Calculated properties

| Formula | Space group | Method | Remark | ΔH_f [eV per atom] |
|---|---|---|---|---|
| CsAuHgTe2 | Cmme | DFT-PBEsol | - | -0.43 |
| tetragonal Sr2OPo | P4/nmm | DFT (LDA) | - | -2.47 |
| tetragonal Ag2CuAsSe4 | I-4 | DFT (r2SCAN) | - | -0.14 |
| YTeF | Cmcm | DFT-PBEsol | - | -2.61 |
| orthorhombic MoWGe2Si2 | Cmmm | PET-OMAD-S (machine-learned potential) | - | -0.30 |
| tetragonal Hf4ZnGa | I422 | revTPSS | - | -0.30 |
| rhombohedral Al3B2Sb5 | R3m | DFT (r2SCAN) | - | 0.16 |
| monoclinic CaMgSe2 | C2/m | DFT (LDA) | - | -1.57 |
| orthorhombic Cd2ZnS3 | Cmc2_1 | DFT (r2SCAN) | - | -0.87 |
| tetragonal CaCuGeH | P4/nmm | hybrid DFT (HSE06) | doubtful: it includes the strain energy of another functional's geometry | -0.35 |
| TiPdAu2 | Pmmn | hybrid DFT (HSE06) | doubtful: it includes the strain energy of another functional's geometry | -0.49 |
| hexagonal Mg2NiAl3 | P6_3/mmc | r2SCAN+rVV10 | - | -0.25 |